Simulation summary

When a parallel bilayer of HfSe2 on GaSe with its upper layer shifted 5/6 of the cell's long diagonal from AbbA AbC stacking (sites lettered from the bottom, anions in capitals, strained to a common lattice, AbbA BcA is at 1/3) is calculated with r2SCAN+rVV10 (remark: not checked against measurements), the total energy with respect to AbbA BcA stacking is 48.13 meV per unit cell, the vdW gap d$_{vdW}$ (atomic plane to atomic plane) is 3.582 Å and the electrostatic potential difference (vacuum above minus vacuum below) is -69.2 mV.

When the AbbA CaB stacking configuration of the parallel HfS$_2$-on-GaS bilayer (atomic planes listed from the bottom, A/B/C for anions, layers strained to share one in-plane unit cell) is calculated with rev-vdW-DF2 (remark: not checked against measurements; sensitive to the choice of valence shells), the total energy with respect to AbbA BcA stacking is 11.63 meV per unit cell and the vdW gap d$_{vdW}$ (atomic plane to atomic plane) is 3.098 Å.